{"compound": "Sr11GaSb9", "space_group": "Iba2", "method": "r2SCAN+rVV10", "density [g/cm³]": 4.99, "energy above competing phases [meV/atom]": -15, "cohesive energy [eV/atom]": 3.58}
{"compound": "CsAl(CN2)2", "space_group": "Fdd2", "system": "no spin", "method": "r2SCAN", "volume [Å³/atom]": 20}